Simulation summary

Formula & Space group & Theory & Theoretical band gap [eV] \\
\hline
Na3V2Te2O12 & P1 & HSE06 hybrid DFT & 1.95 \\
Ag2HgS2 & C2/m & HSE06 hybrid DFT & 1.30 \\
KLu2F7 & Cmmm & HSE06 hybrid DFT & 8.59 \\
aluminium antimonate & P2/c & r2SCAN meta-GGA & 3.08 \\